Simulation summary

We ran r²SCAN on the (100) surface of TmRhGe (space group Pnma) (ending in half a plane of Tm over Rh) and found that its tensile surface stress averaged over directions is 1.6 N/m.
We ran r²SCAN on an YPt2B2C(0 0 1) slab (space group I4/mmm) (a half-occupied layer of Pt termination above B) and found that its tensile surface stress averaged over directions is 0.3 N/m.
When the (110) surface of YbCd (space group Pm-3m) (ending in YbCd over YbCd) is calculated with r²SCAN, the tensile surface stress averaged over directions is 0.3 N/m.
When the (1 0 0) surface plane of copper zirconium telluride Cu2ZrTe3 (space group C2/m) (Cu termination above Te) is calculated with r²SCAN+rVV10, the tensile surface stress averaged over directions is -0.4 N/m.
When the (2-1-14) surface plane of indium aluminum vanadium fluoride InAlVF6 (space group P312) (F termination above InAlVF4) is calculated with r²SCAN+U, the tensile surface stress averaged over directions is 0.1 N/m.
We ran r²SCAN on the (10-11) surface of hcp Re (space group P63/mmc) (ending in Re over Re) and found that its tensile surface stress averaged over directions is 6.1 N/m.
When the (10-11) surface of Ni3AuSi6 (space group R-3m) (ending in half a plane of Ni over Si, Si, Si, Ni and Au) is calculated with r²SCAN, the tensile surface stress averaged over directions is 0.0 N/m.
When the (001) surface of GdPd2Ge2 (space group I4/mmm) (ending in half a plane of Gd over Ge) is calculated with r²SCAN, the tensile surface stress averaged over directions is 0.3 N/m.